First-principles data

crystal; space group; system; functional; remark; result
Tl2HSeBr; P21/m; +2.4% biaxial strain in the (001) plane; DFT (r2SCAN); -; "lowest ω_opt(Γ) (< 0 if imaginary) 13.20 cm-1; average high-frequency dielectric constant 5.794; long-wavelength index of refraction (isotropic average) 2.407"
orthorhombic Al2CuY; Cmcm; -; DFT (r2SCAN); -; "density ρ 4.736 g/cm^3; ⟨dNN⟩ 2.600 Å; lattice constant a 4.172 Å; unit-cell parameter b 10.21 Å; unit-cell edge length c 6.794 Å; mean Cu-site bond distance (CN = 9) 2.697 Å"
rhombohedral In2Ga3N3Bi2; R3m; -; DFT (r2SCAN); -; volume 19.2 A^3/atom
Y4Te3S4; C2/m; -; DFT (PBEsol); doubtful; hole effective mass (harmonic mean over directions) 0.467 m₀